VASP (PBE) gives Ge in Si(001) under −3.9% strain exposed to Cl at Δμ_Cl = −0.22 eV an excess surface free energy per unit area of 0.589 J/m2, a clearing threshold in Δμ of -0.785 eV, a phase-boundary distance of 0.57 eV and an energy of the segregated relative to the unsegregated state of -0.0415 eV.